Computed values

When a boron atom occupying a carbon lattice site next to an arsenic atom occupying a silicon lattice site in 4H-SiC (space group P63mc) (4H polytype, charge +1, spin 1/2, on the quasi-cubic site of C and the quasi-cubic site of Si, about C1 symmetry, nucleus: Si with 3 C at 1.87 to 1.91 Å and 1 B at 1.98 Å, 1.98 Å from the atom with the most spin) is calculated with DD-PBE0 on HSE06 geometries (remark: probably depends on the cell's size), the net spin on the atom (in its Voronoi cell) is 0.048 electrons.

We ran r²SCAN on HSE06 geometries on a zirconium atom occupying a hafnium lattice site next to a tantalum atom occupying a hafnium lattice site in polar orthorhombic HfO2 (space group Pca21) (charge 0, spin 1/2, about C1 symmetry, nucleus: Ta with 7 O at 2.02 to 2.26 Å, part of the defect and with the most spin) (remark: the electron may be partly the host's own) and found that its net spin on the atom (in its Voronoi cell) is 0.664 electrons.